ordered Hf0.5Zr0.5N (C2/m, #12), -1.5% uniaxial strain along [001] by PBE -> unit-cell parameter a 12.24 Å, length of lattice vector b 3.189 Å, c lattice constant 5.420 Å, crystal density 10.43 g/cm^3, mean distance to the closest neighbouring atom 2.259 Å, shortest N–neighbor distance in the first coordination shell 2.250 Å
ordered Ta0.5Nb0.5Re (P2/m, #10) by PBE -> unit-cell parameter a 2.783 Å, length of lattice vector b 4.486 Å, c lattice constant 5.302 Å, crystal density 16.44 g/cm^3, mean distance to the closest neighbouring atom 2.752 Å, interaxial angle β in the conventional cell 99.50 deg